the reaction RuH(PF3)* → Ru(PF3)* + H* on Ru(0001) by r²SCAN+rVV10//rev-vdW-DF2 (remark: the same calculation in rev-vdW-DF2 missed its lab check; a bond is so stretched that an adsorbate may be little more than its pieces; a ligand is bound by another atom than usual) => forward barrier E_a,fwd, referenced to the adsorbed reactant 0.19 eV
*CCCHO → *CHCC + *O over Mo(111) by RPBE//rev-vdW-DF2 => forward barrier E_a,fwd, referenced to the adsorbed reactant 0.47 eV
*CH2CH → *C2H2 + *H over Rh(111) by RPBE//rev-vdW-DF2 => forward barrier E_a,fwd, referenced to the adsorbed reactant 0.28 eV
*CF2C(O)O → *CFC(O)O + *F over Ir(111) by RPBE//rev-vdW-DF2 => forward barrier E_a,fwd, referenced to the adsorbed reactant 0.31 eV